Computed values

Q: What does r2SCAN+U give for Sr2CrNbO6 in Fm-3m?
A: The magnetisation is 0.00 T.

Q: What does DD-r2SCANH with spin-orbit coupling give for chalcopyrite CuGaSe₂?
A: The calculated band gap is 1.27 eV.
Experiment gives it a band gap of 1.63 eV (chalcopyrite, 298 K).